Computed values

Compound	Space group	System	Functional	Lowering of the step energy by relaxation (per period) [meV]	Number of missing neighbours per period (within 2.53 Å, beyond the terraces')	Step period [Å]	Step height [Å]
N1 Ti1	Fm-3m, no. 225	triangular-microfaceted close-packed step (B step) between N-terminated (111) terraces, vicinal (221), terrace width = 8.6 Å, step height = 1 layer, unreconstructed, minimum-energy edge termination (PBEsol, midpoint μ), CN_min = 3 (N), N deficit vs bulk + terraces = 0.67 atoms/period	PBEsol	-1567	0.0	2.98	2.43